Simulation summary

r2SCAN meta-GGA predicts that tetragonal SnCuFe [P4/nmm] has a total magnetic moment per atom of 0.00 Bohr magnetons per atom.

r2SCAN+rVV10 gives MgZnTeS [R3m] a total magnetic moment per atom of 0.00 Bohr magnetons per atom.

r2SCAN+rVV10 predicts that monoclinic Nb2O13Se4 [Pc] has a total magnetic moment per atom of 0.00 Bohr magnetons per atom.

r2SCAN+U predicts that CaLaFeSnO6 [Pc] has a total magnetic moment per atom of 0.00 Bohr magnetons per atom.